Computed values

DLPNO-CCSD(T)/CBS//B3LYP-D4 plus ωB97M-V/SMD solvation gives the aqueous cleavage of the B-O bond of BF2-OSi(OH)3 (a cluster model of borosilicate glass) by OH⁻ (3 further explicit waters, etchant at 1 mol/L, associative path) (remark: this method missed its lab check; rough, as its top isn't a saddle) a Gibbs energy barrier at 25 °C (largest rise from the reactants or any minimum reached first) of 94.2 kJ/mol and a log10 of the Eyring rate per bond in s⁻¹ (25 °C, 1 mol/L of etchant) of -3.7.
HSE06 predicts that F on O's site in amorphous In-Ga-Zn oxide (In:Ga:Zn = 5:1:6) (at an O site originally bonded to Ga at 1.84 Å, In at 2.06 Å, In at 2.16 Å, Fermi level at the conduction band minimum, against ½F2 and ½O2) (remark: a learned potential made the glass; not checked against measurements; one site in one model; includes a lasting rearrangement of the glass) has a formation energy (charge +1) of -0.92 eV and a formation energy (charge -1) of 0.74 eV.
r²SCAN gives F(i) in low quartz (silica) (at the global minimum of its migration energy profile) (remark: a rival form or path lies close; not checked against measurements) a lowest principal value of the elastic dipole (positive if it expands the crystal) (charge -1, Fermi level at the valence band top) of -0.5 eV, a middle principal value of the elastic dipole (positive if it expands the crystal) (charge -1, Fermi level at the valence band top) of 6.8 eV and a highest principal value of the elastic dipole (positive if it expands the crystal) (charge -1, Fermi level at the valence band top) of 9.7 eV.
optB88-vdW//rev-vdW-DF2 gives the reaction Ta((CH3)3CN)(N(CH3)2)(NH2)* → Ta((CH3)3CN)(N(CH3)2)(NH)* + H* on N-terminated ε-TaN(10-11) (remark: this method puts whole depositions too far uphill) a reaction energy (each species adsorbed separately) of -1.01 eV.
RPBE on rescaled rev-vdW-DF2 geometries predicts that Ta in place of one Si atom 4.5 Å below the Si-terminated hexagonal MoSi2(10-11) surface (remark: the same calculation in rev-vdW-DF2 missed its lab check on pure metals) has a substitution energy (Ta taken from solid Ta, Si returned to solid Si) of 1.70 eV.
r2SCAN+rVV10 predicts that a free-standing (100) slab of polar orthorhombic (Pca21) ZrO2 with 8 cation layers (polar axis [001], H2O-covered surfaces (2 H2O/26 Å² each)) (remark: not checked against measurements) has a mean bond length of H2O bound to 1 cation (at the surface) of 2.35 Å and a mean Bader charge of H2O bound to 1 cation (at the surface) of 0.01 e.
HSE06 (relaxed in HSE06) predicts that an O vacancy in amorphous In-Ga-Zn oxide (In:Ga:Zn = 2:3:1) (174-atom sample no. 6, Fermi level at the conduction band minimum, against ½O2) (remark: a learned potential made the glass; not checked against measurements) has a formation energy at the most stable site (charge +2) of 2.20 eV and a formation energy at the most stable site (charge 0) of 2.49 eV.
r²SCAN gives an O atom (bonded to 3 Ga and 1 Zn; 3.19 Å from the defect) at an O vacancy holding one H (charge -1; as H on metal; the missing O was bonded to 2 In and 1 Zn; nearest metals In at 2.0 Å, In at 2.1 Å, Zn at 2.4 Å, Ga at 2.8 Å and Ga at 2.9 Å) in amorphous InGaZnO4 (remark: such values missed their lab check; a learned potential made the glass; metals trap two of the electrons, and in HSE06 such forms are almost never as stable as charge +1) a quadrupole coupling C_Q of ¹⁷O of 3.40 MHz and a field-gradient asymmetry η of 0.82.